DFT results

[r2SCAN + T-matrix and Boltzmann transport] zinc-blende InP, chromium dopant on an indium site, neutral, 3 unpaired electrons, 1e20 defects/cm³ (remark: this method missed its lab check; leaves out scattering by the defect's spin or reorientation; rough, as its electronic state depends on the k-points): mean phonon-defect scattering rate from the mass change alone (0.5 THz) = 0.015 ns⁻¹, mean phonon-defect scattering rate from the mass change alone (1 THz) = 0.29 ns⁻¹, mean phonon-defect scattering rate from the mass change alone (1.5 THz) = 2.2 ns⁻¹, mean phonon-defect scattering rate from the mass change alone (2 THz) = 13 ns⁻¹, mean phonon-defect scattering rate from the mass change alone (3 THz) = 59 ns⁻¹
[HSE06 (partly with r2SCAN force constants) + T-matrix and Boltzmann transport] monoclinic Ga2O3, lead dopant on a gallium site, octahedral Ga site, charge +1, no free-carrier scattering, 1e20 defects/cm³ (remark: the same calculation in r2SCAN missed its lab check on dopants that give free carriers): mean phonon-defect scattering rate from the mass change alone (1.5 THz) = 2.7 ns⁻¹, mean phonon-defect scattering rate from the mass change alone (2 THz) = 18 ns⁻¹, mean phonon-defect scattering rate from the mass change alone (3 THz) = 110 ns⁻¹, mean phonon-defect scattering rate from the mass change alone (4 THz) = 54 ns⁻¹, mean phonon-defect scattering rate from the mass change alone (6 THz) = 29 ns⁻¹